Simulation summary

crystal, symmetry, theory, result
rhombohedral GaNb₄C₂, R3̄m, r2SCAN, DOS at the Fermi level 0.44 per eV per atom
K8As2Se, Immm, r²SCAN+rVV10, Bader volume averaged over K sites 24.2 Å³; Bader volume averaged over As sites 59.1 Å³; Bader volume averaged over Se sites 55.8 Å³